Computed values

Task: estimate the DFT (LDA) result for InCdAg (Fmmm).
Answer: mean density of states in a window of roughly ±0.2 eV centred on EF 0.310 states/eV per atom

Q: What does DFT-PBE give for the (10-10) surface of MnZnTe2 (P-3m1) (7.1 Å film)?
A: The mean density of states in a window of roughly ±0.2 eV centred on EF is 0.395 states/eV per atom, the spin polarization near EF is -14.93 % and the highest spin magnetic moment among all atomic sites is 4.157 μB.

Task: estimate the MS2 result for SnCu₃ (P6₃/mmc).
Answer: mean density of states in a window of roughly ±0.2 eV centred on EF 0.258 states/eV per atom

Q: What does vdW-DF-C09 give for TiGeSi(0 1 0) surface (Imm2) (5.2 Å film)?
A: The mean density of states in a window of roughly ±0.2 eV centred on EF is 0.757 states/eV per atom.

Q: What does DFT-PBE give for WHfO₄(0 1 0) surface (Cmmm) (13.9 Å film)?
A: The mean density of states in a window of roughly ±0.2 eV centred on EF is 0.674 states/eV per atom.

Task: estimate the DFT-PBEsol result for CsCl-type MnNi(1 1 0) surface (6.1 Å film).
Answer: mean density of states in a window of roughly ±0.2 eV centred on EF 0.756 states/eV per atom, spin polarization near EF -18.37 % and highest spin magnetic moment among all atomic sites 3.535 μB

Q: What does DFT (LDA) give for NiZrGe₂ (Pmn2₁)?
A: The mean density of states in a window of roughly ±0.2 eV centred on EF is 0.410 states/eV per atom.

Task: estimate the DFT-PBE result for MgCa(11-20) surface (R-3m) (3.7 Å film).
Answer: mean density of states in a window of roughly ±0.2 eV centred on EF 1.157 states/eV per atom

Q: What does DFT-PBEsol give for SnMn₃(0001) surface (P6₃/mmc) (8.5 Å film)?
A: The mean density of states in a window of roughly ±0.2 eV centred on EF is 1.127 states/eV per atom, the spin polarization near EF is -5.09 % and the highest spin magnetic moment among all atomic sites is 2.701 μB.

Task: estimate the DFT (LDA) result for a sheet of Ti₂S₂Se (P-3m1) (2 layers) (remark: doubtful).
Answer: mean density of states in a window of roughly ±0.2 eV centred on EF 0.684 states/eV per atom

Task: estimate the DFT-PBE result for AgMg₂Li(1 1 0) surface (Fm-3m) (7.1 Å film).
Answer: mean density of states in a window of roughly ±0.2 eV centred on EF 0.530 states/eV per atom

Task: estimate the DFT-r2SCAN result for iron palladium(11-20) surface (R-3m) (8.1 Å film).
Answer: mean density of states in a window of roughly ±0.2 eV centred on EF 0.715 states/eV per atom, spin polarization near EF -68.06 % and highest spin magnetic moment among all atomic sites 3.240 μB

Q: What does DFT-PBE give for Al₂In (P-3m1)?
A: The mean density of states in a window of roughly ±0.2 eV centred on EF is 0.438 states/eV per atom.

Task: estimate the DFT-r2SCAN result for CuMg(1 1 0) surface (P4mm) (6.6 Å film) (remark: doubtful).
Answer: mean density of states in a window of roughly ±0.2 eV centred on EF 0.426 states/eV per atom

Q: What does DFT-PBEsol give for C40 TaSi2 (P6222)?
A: The mean density of states in a window of roughly ±0.2 eV centred on EF is 0.368 states/eV per atom.

Task: estimate the DFT-PBE result for CoRuGeSi(1 0 0) surface (P2₁) (13.9 Å film).
Answer: mean density of states in a window of roughly ±0.2 eV centred on EF 0.580 states/eV per atom, spin polarization near EF -4.45 % and highest spin magnetic moment among all atomic sites 0.637 μB

Q: What does DFT-PBE give for FeNi₃(1 0 0) surface (I4/mmm) (7.1 Å film)?
A: The mean density of states in a window of roughly ±0.2 eV centred on EF is 1.139 states/eV per atom, the spin polarization near EF is -71.54 % and the highest spin magnetic moment among all atomic sites is 3.039 μB.

Task: estimate the DFT-PBEsol result for Ag₃Pd(11-20) surface (P-6m2) (5.6 Å film) (remark: doubtful).
Answer: mean density of states in a window of roughly ±0.2 eV centred on EF 0.438 states/eV per atom

Task: estimate the DFT (LDA) result for a sheet of B2CTe (R3m) (4 layers).
Answer: mean density of states in a window of roughly ±0.2 eV centred on EF 0.224 states/eV per atom

Q: What does DFT-PBE give for a (100) film of Au₃Na₂ (about 7 Å thick, with Pd for the outermost Au) (remark: doubtful)?
A: The mean density of states in a window of roughly ±0.2 eV centred on EF is 0.522 states/eV per atom.

Q: What does DFT-PBEsol give for Hf3C2N (Immm)?
A: The mean density of states in a window of roughly ±0.2 eV centred on EF is 0.182 states/eV per atom.

Task: estimate the DFT-PBE result for Ni₂Fe₃(0 1 0) surface (Fmmm) (5.7 Å film).
Answer: mean density of states in a window of roughly ±0.2 eV centred on EF 1.154 states/eV per atom, spin polarization near EF -70.85 % and highest spin magnetic moment among all atomic sites 2.866 μB

Task: estimate the DFT-PBEsol result for a (11-20) film of AuPd (about 8 Å thick ({110} on the underlying cubic axes), with Ag for the outermost Pd) (remark: doubtful).
Answer: mean density of states in a window of roughly ±0.2 eV centred on EF 0.369 states/eV per atom

Q: What does r2SCAN+D4 give for calcium diazenide(1 0 0) surface (I4/mmm) (10.6 Å film)?
A: The mean density of states in a window of roughly ±0.2 eV centred on EF is 0.436 states/eV per atom.